DFT results

Calculations on CuAuBr4 [P1] with r²SCAN+D4 yield a net magnetization of 0.00 μ_B/atom.

Calculations on intermetallic MnPdAu [No. 107] with PBE yield an E_f of -0.17 eV atom⁻¹.